First-principles data

Sr2SiGeO6 (P21) / PBEsol / transverse speed of sound in a polycrystal 2.697 km/s / elastic Debye temperature 367.4 K
MgZnCdSe3 (P1) / PBEsol / transverse speed of sound in a polycrystal 1.968 km/s / elastic Debye temperature 223.9 K
TaRu3Co2 (P-6m2) / PBEsol / transverse speed of sound in a polycrystal 2.669 km/s / elastic Debye temperature 378.7 K
In2Al3P2As3 (R3m) / PBEsol / transverse speed of sound in a polycrystal 2.930 km/s / elastic Debye temperature 337.6 K
MgPt2In (Pmm2) / PBEsol / transverse speed of sound in a polycrystal 1.648 km/s / elastic Debye temperature 218.0 K
Ta2PdRu5Si4 (I4/mmm) / PET-MAD-S 1.6 (machine-learned potential) / transverse speed of sound in a polycrystal 2.737 km/s / elastic Debye temperature 382.2 K
BaSrMgSb2 (Cmc21) / PBEsol / transverse speed of sound in a polycrystal 2.023 km/s / elastic Debye temperature 205.2 K
CaZnSiTe4 (I-4) / PBEsol / transverse speed of sound in a polycrystal 1.154 km/s / elastic Debye temperature 121.4 K
GaAl4P2As3 (I-4m2) / LDA / transverse speed of sound in a polycrystal 3.574 km/s / elastic Debye temperature 426.4 K
Cd5HgSe2Te4 (C2) / PBEsol / transverse speed of sound in a polycrystal 1.521 km/s / elastic Debye temperature 160.2 K
Zn2CdC3N6 (C2/m) / PET-OMat-S (machine-learned potential) / transverse speed of sound in a polycrystal 2.599 km/s / elastic Debye temperature 381.9 K
HfZrNiS4 (Cm) / PBEsol / transverse speed of sound in a polycrystal 2.777 km/s / elastic Debye temperature 348.3 K